Simulation summary

## isolated neutral Zn–Sb diatomic system, lowest-lying state found, unrestricted orbitals
scalar-relativistic r2SCAN results
remark: spin-contaminated, so the true ground state's may differ
net number of unpaired spins at a separation of 0.35 Å: 1

## isolated neutral F–Pb diatomic system, lowest-lying state found, unrestricted orbitals
scalar-relativistic r2SCAN results
net number of unpaired spins at a separation of 1.3 Å: 1
net number of unpaired spins at a separation of 1.4 Å: 1
net number of unpaired spins at a separation of 1.5 Å: 1
net number of unpaired spins at a separation of 1.6 Å: 1
net number of unpaired spins at a separation of 1.8 Å: 1

## an isolated pair of neutral Kr and Xe atoms, lowest electronic state found, spin-unrestricted
scalar-relativistic r2SCAN results
net number of unpaired spins at a separation of 2.2 Å: 0.00
net number of unpaired spins at a separation of 2.4 Å: 0.00
net number of unpaired spins at a separation of 2.6 Å: 0.00
net number of unpaired spins at a separation of 2.8 Å: 0.00
net number of unpaired spins at a separation of 3 Å: 0.00
net number of unpaired spins at a separation of 3.25 Å: 0.00

## an isolated pair of neutral Sc atoms, lowest electronic state found, spin-unrestricted
scalar-relativistic r2SCAN results
net number of unpaired spins at a separation of 1.2 Å: 4
net number of unpaired spins at a separation of 1.3 Å: 4
net number of unpaired spins at a separation of 1.4 Å: 4
net number of unpaired spins at a separation of 1.5 Å: 4
net number of unpaired spins at a separation of 1.6 Å: 4
net number of unpaired spins at a separation of 1.8 Å: 0.00

## isolated neutral S–Y diatomic system, lowest-lying state found, unrestricted orbitals
scalar-relativistic CCSD(T) results
remark: less sure, as one determinant describes the pair poorly; unlike r2SCAN's
net number of unpaired spins at a separation of 1.2 Å: 1

## isolated neutral Ar–La diatomic system, lowest-lying state found, unrestricted orbitals
scalar-relativistic Hartree-Fock results
remark: unlike r2SCAN's
net number of unpaired spins at a separation of 2.8 Å: 3

## isolated neutral Xe–Cs diatomic system, lowest-lying state found, unrestricted orbitals
scalar-relativistic CCSD(T) results
remark: unlike r2SCAN's
net number of unpaired spins at a separation of 1.6 Å: 1

## isolated neutral Ga–Mo diatomic system, lowest-lying state found, unrestricted orbitals
scalar-relativistic r2SCAN results
net number of unpaired spins at a separation of 0.7 Å: 1
net number of unpaired spins at a separation of 0.8 Å: 1
net number of unpaired spins at a separation of 0.9 Å: 1
net number of unpaired spins at a separation of 1 Å: 1
net number of unpaired spins at a separation of 1.1 Å: 1
net number of unpaired spins at a separation of 1.2 Å: 1

## isolated neutral Li–Sc diatomic system, lowest-lying state found, unrestricted orbitals
scalar-relativistic LDA results
remark: unlike r2SCAN's
net number of unpaired spins at a separation of 0.15 Å: 2

## an isolated pair of neutral Ga and Ta atoms, lowest electronic state found, spin-unrestricted
scalar-relativistic Hartree-Fock results
remark: unlike r2SCAN's
net number of unpaired spins at a separation of 1.1 Å: 4
net number of unpaired spins at a separation of 1.2 Å: 4
net number of unpaired spins at a separation of 1.8 Å: 6
net number of unpaired spins at a separation of 2 Å: 6
net number of unpaired spins at a separation of 2.4 Å: 6

## isolated neutral Sc–Ti diatomic system, lowest-lying state found, unrestricted orbitals
scalar-relativistic r2SCAN results
net number of unpaired spins at a separation of 0.2 Å: 1
net number of unpaired spins at a separation of 0.25 Å: 1
net number of unpaired spins at a separation of 0.3 Å: 1
net number of unpaired spins at a separation of 0.35 Å: 1
net number of unpaired spins at a separation of 0.4 Å: 1
net number of unpaired spins at a separation of 0.45 Å: 1

## isolated neutral Ag–Hg diatomic system, lowest-lying state found, unrestricted orbitals
scalar-relativistic r2SCAN results
net number of unpaired spins at a separation of 0.4 Å: 1
net number of unpaired spins at a separation of 0.45 Å: 1
net number of unpaired spins at a separation of 0.6 Å: 1
net number of unpaired spins at a separation of 0.7 Å: 1
net number of unpaired spins at a separation of 0.8 Å: 1
net number of unpaired spins at a separation of 0.9 Å: 1

## an isolated pair of neutral Cl and Ru atoms, lowest electronic state found, spin-unrestricted
scalar-relativistic r2SCAN results
remark: spin-contaminated, so the true ground state's may differ
net number of unpaired spins at a separation of 0.3 Å: 3
net number of unpaired spins at a separation of 0.35 Å: 1

## isolated neutral Se–Rh diatomic system, lowest-lying state found, unrestricted orbitals
scalar-relativistic r2SCAN results
remark: spin-contaminated, so the true ground state's may differ
net number of unpaired spins at a separation of 0.3 Å: 1

## isolated neutral Ga–Rh diatomic system, lowest-lying state found, unrestricted orbitals
scalar-relativistic ωB97M-V results
remark: unlike r2SCAN's
net number of unpaired spins at a separation of 0.3 Å: 2

## isolated neutral O–Rh diatomic system, lowest-lying state found, unrestricted orbitals
scalar-relativistic CCSD(T) results
remark: unlike r2SCAN's
net number of unpaired spins at a separation of 1.1 Å: 1